First-principles data

* AlN(0001) with a mixed termination of 75% Al–NH2 and 25% Al–NH3, after Cl replaces 3.0 × 10¹⁴ NH2 per cm², reaction NH2(surface) + HCl(g) → Cl(surface) + NH3(g), in-plane supercell area: 1.00 nm2: rev-vdW-DF2//r2SCAN+rVV10 (remark: not checked against measurements; the polar slab has an unscreened field) average ΔE of reaction over the coverage range from zero to the present coverage -0.96 eV, average reaction energy from 1.0 per nm² to this coverage -0.90 eV
* gas-phase reaction CrO2Cl2 → CrO2Cl + Cl: r2SCAN-D4//PBE0-D3(BJ) bond dissociation enthalpy, ΔH_298 332.7 kJ mol⁻¹
* Mg in the symmetric tilt Σ3(112)/[1-10] GB of fcc Cu, X_Cu substitutional at the GB, distance to GB plane 1.1 Å, one X atom per 0.63 nm²: r²SCAN (remark: this method missed its lab check) segregation energy from substitutional solution in bulk copper (negative when the solute is bound) 0.03 eV
* MoCl4_ads → MoCl3_ads + Cl_ads on silicon-terminated tetragonal MoSi2(112): rev-vdW-DF2 (remark: this method missed its lab check; the barrier may be too low, as DFT didn't follow the whole path; it probably has a faster way to split) intrinsic activation energy of the surface step, from the adsorbed reactant 0.05 eV, TS energy vs. gas-phase reactant -2.65 eV
* hydroxylated monoclinic ZrO2(-111), with 4.5 bridging OH per nm², reaction O-H* + Ru(tmm)(CO)3 → O-Ru(CO)3(tmm·H)* (Ru(tmm)(CO)3 = tricarbonyl(trimethylenemethane)ruthenium) at a full inhibitor layer of acetic acid (bound by AcOH + OH* → C2H3O2* + H2O; 4.5 per nm²), less one molecule per cell,, 1.33 nm² cell, gas at 10 Pa: transition-state theory on HSE06-D3(BJ)//r2SCAN+rVV10 (remark: not checked against measurements; with estimated vibrations) log10 of the surface reaction rate constant relative to the adsorbed state, k in s⁻¹, T = 250 °C -7.1
* (2×1) Si0.5Ge0.5(100) with one chlorine atom chemisorbed on each atom of the surface dimers, etch step (*Ge)(*Si)GeCl2 + HCl(g) → (*Si)GeCl3 + *GeH (HCl breaking the Ge-Ge back bond; once the site has reacted with 1 HCl), at the Ge that starts bonded to Cl at 2.17, Cl at 2.18, Si at 2.41 and Ge at 2.45 Å, whose 2.45 Å bond breaks, 1.22 nm² cell: RPBE//r2SCAN+rVV10 (remark: not checked against measurements; includes the strain of a crowded layer; one random arrangement of the alloy) energy of adsorption before reaction (negative = favourable) 0.08 eV, reaction energy ΔEr (product relative to isolated reactants) 0.77 eV
* Mg/Ti co-doped zinc-blende GaN (25% Mg and 25% Ti, as fractions of cation sites), stress-free, Ga24Mg12Ti12N48 SQS supercell, one configuration: HSE06 on r2SCAN+rVV10 geometries (remark: not checked against measurements) energy difference from the wurtzite phase, E − E_wurtzite 57.5 meV per formula unit
* the reaction AlH(CH3)F* → AlHF* + CH3* on Al/Ir-terminated IrAl(110): r2SCAN+rVV10//rev-vdW-DF2 (remark: this method puts whole depositions too far uphill; a bond is so stretched that an adsorbate may be little more than its pieces) reaction energy at infinite separation of the adsorbed species 0.24 eV
* clean (110) facet of W, reaction CHO2* → H* + CO2 at a full inhibitor layer of HCOOH (bound by HCOOH → CHO2* + ½ H2; 7.4 per nm²), 1.48 nm² periodic slab model: rev-vdW-DF2//r2SCAN+rVV10 (remark: r2SCAN+rVV10 missed its lab check on layers' densities and losses) ΔEr (products adsorbed on the surface) 0.46 eV, energy of reaction to the separated products 1.76 eV, product desorption energy 1.30 eV
* HfO2:(Sc,P) in the polar Pca2₁ phase, on 9.38% and 9.38% of cation sites respectively, stress-free, Hf26Sc3P3O64 SQS supercell, one configuration: LDA (remark: not checked against measurements) K_VRH 181 GPa, GH 85 GPa
* amorphous InGaZnO4 (cooled at 270 K/ps), In atom (bonded to 6 O; 3.83 Å from the defect) at interstitial H (charge -1; as a hydroxyl; nearest metals Zn at 2.4 Å, Ga at 2.4 Å, Ga at 2.8 Å, Ga at 3.4 Å and Ga at 3.6 Å): r²SCAN (remark: not checked against measurements; a learned potential made the glass; metals trap two of the electrons, and in HSE06 such forms are almost never as stable as charge +1; includes a lasting rearrangement of the glass; without the cell's charged background, about 0.2 eV higher per unit of positive charge; with the core hole its sign may differ) initial-state ΔBE(In 1s) vs. the In mean in the defect-free film -0.77 eV, initial-state ΔBE(In 1s) vs. the same atom without the defect -0.20 eV
* gas-phase reaction AlH3 → AlH2 + H: PBE0-D3(BJ) (remark: not checked against measurements) molar reaction enthalpy at 298 K 333.3 kJ mol⁻¹, ΔrS at 298 K, 1 bar 121 J/(mol K)
* In-Ga-Zn oxide (amorphous, 2:1:2 metal atomic ratio), O atom (bonded to 1 In, 1 Ga and 2 Zn; 2.90 Å from the defect) (the higher in coupling of 2 such) at an O vacancy (charge 0; the missing O was bonded to 1 In, 1 Ga and 1 Zn; nearest metals Ga at 1.5 Å, Zn at 1.6 Å, In at 2.2 Å, Zn at 3.3 Å and Zn at 3.4 Å): LAK on r2SCAN geometries (remark: such values missed their lab check; a learned potential made the glass) ¹⁷O quadrupole coupling constant (C_Q) 2.85 MHz
* gas-phase ligand exchange between ScCl3 and SiH(CH3)3 to form ScHCl2 and SiCl(CH3)3: ωB97M-V//ωB97X-D3(BJ) (remark: not checked against measurements) ΔH of reaction at 298 K 98.5 kJ mol⁻¹, reaction free energy ΔG at 100 °C and 1 bar 94.3 kJ mol⁻¹, reaction free energy ΔG at 200 °C and 1 bar 92.6 kJ mol⁻¹, reaction free energy ΔG at 300 °C and 1 bar 90.7 kJ mol⁻¹, reaction free energy ΔG at 400 °C and 1 bar 88.6 kJ mol⁻¹
* electron-attachment-induced cleavage of vapor-phase TaO(OH) into neutral Ta(OH) and the atomic oxygen anion: r2SCAN-D4//ωB97X-D3(BJ) (remark: not checked against measurements) Eth (thermochemical, 0 K) 7.05 eV
* reaction [CH3][N]1[Si]2[N]([CH3])[C]12[CH3]* → cyclo[C(CH3)N(CH3)SiN(CH3)]* on Ru(10-11): RPBE//rev-vdW-DF2 (remark: not checked against measurements; a bond is so stretched that an adsorbate may be little more than its pieces) reaction energy at infinite separation of the adsorbed species 0.00 eV
* HfNi4As2 [P42/mnm], r2SCAN-relaxed structure: PBEsol ρλ along the a axis at constant λ 14.2 ×10⁻¹⁶ Ω m², ρ₀λ product along c (constant mean free path approximation) 9.35 ×10⁻¹⁶ Ω m², resistivity × mean free path (constant MFP, based on direction-averaged conductivity) 12.1 ×10⁻¹⁶ Ω m²
* amorphous SiO2 surface with 4.1 OH groups per nm², band of the O-H stretch of hydrogen-bonded OH bonded to Si (the higher in wavenumber of 2 such; one mode per cell) at the reacting site after the step O-H* + O-Hf(C5H5)(NMe2)2* → (O)2Hf(C5H5)(NMe2)* + HNMe2 (earlier: HfCp(NMe2)3 binds at O-H and loses NMe2 as HNMe2), slab model with a cell area of 1.5 nm²: r2SCAN+rVV10 (remark: such values missed their lab check in r2SCAN+rVV10; one small patch, and a learned potential made the glass; the product may have lower forms) harmonic vibrational frequency 3347 cm⁻¹, harmonic frequency of the deuterated isotopologue (D replacing H) 2440 cm⁻¹
* HfPdGe [P21/m], r2SCAN structure, axes b < a < c: LAK + Boltzmann transport with a constant mean free path (remark: not checked against measurements) three-axis-averaged transverse orbital Δρ/ρ(0) at Bℓ = 100 T nm (ℓ the mean free path) 3.1 %, three-axis-averaged transverse orbital Δρ/ρ(0) at Bℓ = 1000 T nm (ℓ the mean free path) 81 %, relative resistivity change from orbital motion in a longitudinal magnetic field, averaged over three axes at Bℓ = 100 T nm 1.8 %, relative resistivity change from orbital motion in a longitudinal magnetic field, averaged over three axes at Bℓ = 1000 T nm 30 %
* gas-phase reaction Si(CH3)3(OCH3) + Si(NH2)4 → Si(CH3)3(NH2) + Si(NH2)3(OCH3), second reactant: a molecular model of an amino group; surface modeled: silicon nitride: r2SCAN-D4//ωB97X-D3(BJ) (remark: not checked against measurements) ΔH of reaction at 298 K 3.3 kJ mol⁻¹
* Al(acac) adsorbed on Ir(111), acac: acetylacetonate: rev-vdW-DF2 net Bader charge of the adsorbate 1.34 e, ΔWF on adsorption, 1.03 nm² per adsorbate -1.56 eV, top harmonic vibrational frequency of the adsorbed species 3121 cm⁻¹
* Ti(NH3)F4*-to-Ti(NH2)(HF)F3* step over the N/Ti-terminated TiN(100) facet: harmonic transition-state theory on r2SCAN+rVV10//rev-vdW-DF2 (remark: the same calculation in rev-vdW-DF2 missed its lab check on barriers) decadic logarithm of the forward rate coefficient in s⁻¹ at 200 °C -3.5, decadic logarithm of the forward rate coefficient in s⁻¹ at 300 °C -0.7, decadic logarithm of the forward rate coefficient in s⁻¹ at 400 °C 1.3, 300 °C reverse rate constant, log10(k/s⁻¹) 11.7
* gaseous P(tBu)Cl2, name: (tert-butyl)dichlorophosphine: ωB97X-D3(BJ) stockholder (Hirshfeld) charge on P 0.19 e, q_Hirshfeld(tBu) 0.00 e, per-atom Cl Hirshfeld charge -0.09 e
* the reaction MoO(NH)Cl* → MoOCl* + NH* on Mo/N-terminated β-Mo2N(001): RPBE//rev-vdW-DF2 (remark: this method puts whole depositions too far uphill) reaction energy at infinite separation of the adsorbed species -0.26 eV
* gas-phase ion-pair formation e⁻ + Si(nPr) → Si⁻ + nPr⁺ (rearranged) + e⁻: CCSD(T)//ωB97X-D3(BJ) (remark: not checked against measurements) Eth (thermochemical, 0 K) 8.69 eV
* distorted, bare (100) slab of cubic TaN, Si atom (in H2ISi; bonded to 2 H and I, and to Ta of the surface) of reacted SiH2I2 (split into H2ISi (on Ta) and I (on Ta)), surface coverage 0.65 nm⁻²: r2SCAN ΔSCF on r2SCAN+rVV10 geometries (remark: its lab check passed, but had no case like this; the thin slab distorts; the surface is metastable, as it has a lower form; the slab is probably too thin, so it may be 0.4 eV off; other products may be lower) Si 2p3/2 core-level binding energy relative to EF (calibrated against one experimental peak) 100.14 eV
* P21/c phase of Hf0.5Zr0.5O2, coherent with the (001) plane of the polar phase at -1% biaxial strain, in its own most stable orientation, one SQS supercell (Hf16Zr16O64): r2SCAN+rVV10 average dynamical charge of Hf, Born (transverse) 5.19 e, average dynamical charge of Zr, Born (transverse) 5.26 e, average dynamical charge of O, Born (transverse) -2.61 e
* pair of neutral Cr and In atoms in vacuum, zero of energy at infinitely separated atoms, lowest electronic state obtained: scalar-relativistic r2SCAN (remark: not checked against measurements) potential energy of interaction with the atoms 0.25 Å apart 11886.0 eV, potential energy of interaction with the atoms 0.3 Å apart 7637.2 eV, potential energy of interaction with the atoms 0.35 Å apart 5140.7 eV, potential energy of interaction with the atoms 0.4 Å apart 3591.5 eV, potential energy of interaction with the atoms 0.45 Å apart 2593.3 eV, potential energy of interaction with the atoms 0.5 Å apart 1921.4 eV
* In-Ga-Zn oxide (amorphous, 2:1:1 metal atomic ratio), O atom (neighbours Zn at 2.00 Å (which has 3 O), In at 2.06 Å (5 O), In at 2.11 Å (5 O); 2.92 Å from the defect) at an O vacancy (charge 0; the missing O was bonded to 3 In and 1 Zn; nearest metals Zn at 1.8 Å, In at 1.9 Å, In at 2.1 Å, In at 2.2 Å and In at 3.6 Å): r²SCAN (remark: such values missed their lab check; a learned potential made the glass; includes a lasting rearrangement of the glass) ¹⁷O quadrupole coupling constant (C_Q) 3.39 MHz, electric-field-gradient (EFG) asymmetry η 0.43
* Pca21-phase HfO2 with yttrium on 6.25% of its cation sites, 1.56% of its O sites vacant to compensate and a further 1.56% vacant without compensation, zero stress, single Hf30Y2O62 SQS, single domain, axis 1 ∥ long axis, axis 3 ∥ P (fluorite reference): r2SCAN+rVV10 (remark: not checked against measurements) piezoelectric coefficient d33 -2.6 pm/V, piezoelectric coefficient d31 -1.7 pm/V, piezoelectric coefficient d32 -1.9 pm/V, piezoelectric coefficient d15 -1.9 pm/V, piezoelectric coefficient d24 7.1 pm/V, substrate-clamped piezoelectric response d33,f along c -3.74 pm/V
* interstitial K atom in Si-rich hydrogenated amorphous silicon nitride (a-SiN:H) containing 13 at.% H, charge state +1, EF at midgap, averaged over the lowest-energy site of each cell: DD-PBE0 on r2SCAN geometries (remark: not checked against measurements; the glass is a bond-switching model) E_sol vs. isolated K atom -2.02 eV
* Pt2Si [I4/mmm], (101) surface, outer planes as cut: Pt/Pt/Si/Pt at depths of 0.0/1.7/2.5/3.3 Å, axes: 4.0 × 4.0 × 6.0 Å: optB88-vdW//rev-vdW-DF2 (remark: not checked against measurements) surface formation energy (at mid-range chemical potentials) 2.5 J/m^2